DFT results

| Crystal | Space group | Theory | Result |
|---|---|---|---|
| Ti6RuSn2 | P-62m, #189 | r2SCAN | Ti–Ru nearest-neighbor distance 2.51 Å; Ti–Sn nearest-neighbor distance 2.86 Å |
| MgMnSnO4 | Imma, #74 | r2SCAN+U | Mg–O nearest-neighbor distance 1.99 Å; Sn–O nearest-neighbor distance 2.03 Å; Mn–O nearest-neighbor distance 2.16 Å |